Q: What does GGA-PBEsol give for the band of the C-C stretch of CH3 bonded to C (mixed with the N-C stretch of CH3 bonded to N; 2 modes per cell) at the reacting site after the step N-H* + Hf(NEtMe)4 → N-Hf(NEtMe)3* + HNEtMe on (101)-oriented alpha-cristobalite SiO2 with 4.9 surface NH2 sites per nm² (lateral cell size 1.6 nm²) (remark: one of several forms of this termination; the product may have lower forms)?
A: The mean length of the stretching bonds is 1.518 Å.